Computed values

Crystal & Symmetry & System & Functional & Result \\
\hline
ScRh4In3 & R-3m & +2.25% shear strain between [1-100] and [0001] & hybrid DFT (HSE06) & strain energy 1.826 meV atom⁻¹; shear stress σ$_{s}$ 1.609 GPa \\
BFe & #63 & +1% [010] uniaxial strain & DFT (PBEsol) & mean transverse normal strain -0.289 % \\
LiPd$_{2}$Sc & #225 & lattice parameters set to ScPd$_{2}$Pb values & AM05 & density of electronic states g(E) within roughly 0.2 eV on either side of the Fermi level 0.516 states/eV per atom; mean carrier speed at the Fermi energy 5.392 10⁵ m/s \\
NbO$_{5}$V & #129 & - & DFT (PBEsol) & calculated E$_{g}$ (direct) 1.665 eV \\